Simulation summary

HSEsol predicts that the (11-20) facet of rhombohedral cesium strontium bromide (CsSrBr3) (R3c) (4.2 Å thick) has a computed minimum direct energy gap of 5.062 eV.
optB88-vdW predicts that Au replacing Ta (Au(Ta)) in 2H-tantalum diselenide (P6_3/mmc) (substitution level 1/8) (remark: doubtful: it includes the strain energy of another functional's geometry) has a substitution energy E_sub of 2.87 eV.